| Formula | System | Functional | ZPVE [eV] |
|---|---|---|---|
| gaseous TiCl3(OSiMe3)⁺ | doublet, cation of: trichloro(trimethylsiloxo)titanium | ωB97X-D3(BJ) | 3.214 |
| gaseous MoF5(SMe)⁺ | doublet, cation of: pentafluoro(methanethiolato)molybdenum | ωB97X-D3(BJ) | 1.397 |